When orthorhombic Ag8CuNi (No. 65) (+3% biaxial strain parallel to (001)) is calculated with DFT (PBEsol), the mean in-plane stress, positive in tension is 2.712 GPa.